Calculated properties

When Fm-3m NaCl(100) on P4/nmm Bi2OS2(001), fit 2 is calculated with r²SCAN+rVV10, the work of separation W_sep is 0.241 J m⁻², the minimum atom–atom distance between film and substrate is 3.16 angstrom and the interface dipole potential is -0.0335 eV.
We ran r²SCAN+rVV10 on a cubic BaF2(111)/cubic PbSe(111) stack and found that its work of separation W_sep is 0.318 J m⁻², its minimum atom–atom distance between film and substrate is 3.09 angstrom and its interface dipole potential is -0.238 eV.
When a cubic ZnS(110)/cubic PbS(110) stack is calculated with r²SCAN+rVV10, the work of separation W_sep is 0.393 J m⁻², the minimum atom–atom distance between film and substrate is 2.35 angstrom and the interface dipole potential is 1.10 eV.
When a trigonal MgI2(0001)/rhombohedral RbHoSe2(0001) stack is calculated with r²SCAN+rVV10, the work of separation W_sep is 0.158 J m⁻², the minimum atom–atom distance between film and substrate is 3.87 angstrom and the interface dipole potential is 0.811 eV.
We ran r²SCAN+rVV10 on a cubic BaO(100)/tetragonal BaTiO3(110) stack, coincidence cell 2 and found that its work of separation W_sep is 0.605 J m⁻², its minimum atom–atom distance between film and substrate is 2.56 angstrom and its interface dipole potential is -1.18 eV.
We ran r²SCAN+rVV10 on a tetragonal HgCdTe2(001) [zincblende (100)]/tetragonal TeO2(101) stack and found that its work of separation W_sep is 0.354 J m⁻², its minimum atom–atom distance between film and substrate is 2.51 angstrom and its interface dipole potential is -0.106 eV.
We ran r²SCAN+rVV10 on P63/mmc BN(0001) on R-3m MgCN2(01-12) and found that its work of separation W_sep is 0.327 J m⁻², its minimum atom–atom distance between film and substrate is 3.07 angstrom and its interface dipole potential is -0.118 eV.
When a cubic ScS(100)/rock-salt PaAs(100) stack is calculated with r²SCAN+rVV10, the work of separation W_sep is 0.970 J m⁻², the minimum atom–atom distance between film and substrate is 2.77 angstrom and the work function of ScS minus that of PaAs is -0.593 eV.
When a tetragonal Sr3Ti2O7(001)/tetragonal Cu2HgSiTe4(001) stack is calculated with r²SCAN+rVV10, the work of separation W_sep is 0.663 J m⁻², the minimum atom–atom distance between film and substrate is 1.92 angstrom and the interface dipole potential is -2.00 eV.
We ran r²SCAN+rVV10 on Fm-3m NaCl(100) on F-43m CdTe(110) and found that its work of separation W_sep is 0.160 J m⁻², its minimum atom–atom distance between film and substrate is 3.27 angstrom and its interface dipole potential is -0.0622 eV.
When Pm-3m TiRe(100) on I41/amd Mo2N(001) is calculated with r²SCAN+rVV10, the work of separation W_sep is 6.76 J m⁻², the minimum atom–atom distance between film and substrate is 2.04 angstrom and the work function of TiRe minus that of Mo2N is 0.999 eV.
When a cubic SrCl2(111)/orthorhombic RuGa2(010) stack is calculated with r²SCAN+rVV10, the work of separation W_sep is 0.653 J m⁻², the minimum atom–atom distance between film and substrate is 2.53 angstrom and the interface dipole potential is -0.793 eV.
We ran r²SCAN+rVV10 on P-3m1 PdTe2(0001) on Fm-3m Li2Te(111) (remark: this method failed a lab check: work of separation) and found that its work of separation W_sep is 0.334 J m⁻².
We ran r²SCAN+rVV10 on Sb(0001) on top of Ga2O3(100) (β-gallia structure) (remark: this method failed a lab check: a work of adhesion's change between two substrates) and found that its work of separation W_sep is 0.320 J m⁻², its adhesion work (no more than twice the surface energy of the metal) is 0.320 J m⁻² and its wetting angle θ is 86.3 degrees.
We ran r²SCAN+rVV10 on F-43m CdTe(100) on I4/mcm KInTe2(211) and found that its work of separation W_sep is 0.352 J m⁻², its minimum atom–atom distance between film and substrate is 2.89 angstrom and its interface dipole potential is 1.04 eV.
When a cubic SrCl2(110)/orthorhombic Sr2SnS4(100) stack, coincidence cell 2 is calculated with r²SCAN+rVV10, the work of separation W_sep is 0.602 J m⁻², the minimum atom–atom distance between film and substrate is 2.90 angstrom and the interface dipole potential is -0.534 eV.
We ran r²SCAN+rVV10 on Pn-3m Cu2O(110) on Pm-3m SrZrO3(110) and found that its work of separation W_sep is 1.84 J m⁻², its minimum atom–atom distance between film and substrate is 1.80 angstrom and its interface dipole potential is 0.0179 eV.
When a rutile IrO2(100)/pyrochlore Ca2Ta2O7(110) stack is calculated with r²SCAN+rVV10 (remark: this method failed a lab check: work of separation), the work of separation W_sep is 1.09 J m⁻².
When a fcc Pt(100)/tetragonal CoSn2(110) stack is calculated with r²SCAN+rVV10, the work of separation W_sep is 3.50 J m⁻², the minimum atom–atom distance between film and substrate is 2.60 angstrom and the work function of Pt minus that of CoSn2 is 1.39 eV.
We ran r²SCAN+rVV10 on a cubic TiC(100)/orthorhombic MoP2(010) stack and found that its work of separation W_sep is 1.67 J m⁻², its minimum atom–atom distance between film and substrate is 1.77 angstrom and its work function of TiC minus that of MoP2 is -0.346 eV.
We ran r²SCAN+rVV10 on a body-centered tetragonal In(101)/cubic ScF3(110) stack (remark: this method failed a lab check: work of separation) and found that its work of separation W_sep is 0.155 J m⁻².
When a cubic RbF(100)/orthorhombic CaZrO3(010) stack is calculated with r²SCAN+rVV10, the work of separation W_sep is 1.50 J m⁻², the minimum atom–atom distance between film and substrate is 2.26 angstrom and the interface dipole potential is -2.43 eV.
We ran r²SCAN+rVV10 on I4/mmm Ba2ZrS4(001) on P-421m BaS3(001) and found that its work of separation W_sep is 0.320 J m⁻², its minimum atom–atom distance between film and substrate is 3.22 angstrom and its interface dipole potential is -0.190 eV.
When an ilmenite-type CaSnO3(10-14)/tetragonal BaWO4(001) stack is calculated with r²SCAN+rVV10, the work of separation W_sep is 0.937 J m⁻², the minimum atom–atom distance between film and substrate is 2.23 angstrom and the interface dipole potential is 0.389 eV.
When a cubic FeCo(110)/orthorhombic CaH2(011) stack is calculated with r²SCAN+rVV10 (remark: this method failed a lab check: work of separation), the work of separation W_sep is 1.63 J m⁻².
When a monoclinic Al2O3(100)/tetragonal BaSrTi2O6(110) [perovskite (100)] stack is calculated with r²SCAN+rVV10, the work of separation W_sep is 1.90 J m⁻², the minimum atom–atom distance between film and substrate is 1.97 angstrom and the interface dipole potential is 0.652 eV.
When a cubic NaCl(100)/chalcopyrite AgGaTe2(103) stack, coincidence cell 2 is calculated with r²SCAN+rVV10, the work of separation W_sep is 0.158 J m⁻², the minimum atom–atom distance between film and substrate is 2.72 angstrom and the interface dipole potential is -0.541 eV.
When a rock-salt LiF(100)/hexagonal BeO(10-10) stack is calculated with r²SCAN+rVV10, the work of separation W_sep is 0.863 J m⁻², the minimum atom–atom distance between film and substrate is 1.61 angstrom and the interface dipole potential is -1.06 eV.
When a cubic BaSe(100)/rhombohedral Y6WO12(11-20) stack is calculated with r²SCAN+rVV10, the work of separation W_sep is 0.921 J m⁻², the minimum atom–atom distance between film and substrate is 2.57 angstrom and the interface dipole potential is 1.28 eV.
When a hexagonal MgB2(10-10)/tetragonal W5Si3(110) stack is calculated with r²SCAN+rVV10, the work of separation W_sep is 4.75 J m⁻², the minimum atom–atom distance between film and substrate is 2.05 angstrom and the work function of MgB2 minus that of W5Si3 is 0.125 eV.
We ran r²SCAN+rVV10 on a cubic BaF2(111)/orthorhombic CsCuO(110) stack and found that its work of separation W_sep is 0.203 J m⁻², its minimum atom–atom distance between film and substrate is 3.03 angstrom and its interface dipole potential is 0.616 eV.
We ran r²SCAN+rVV10 on a rhombohedral CuRhO2(10-14)/monoclinic ZrSe3(001) stack and found that its work of separation W_sep is 0.164 J m⁻², its minimum atom–atom distance between film and substrate is 2.69 angstrom and its interface dipole potential is 0.512 eV.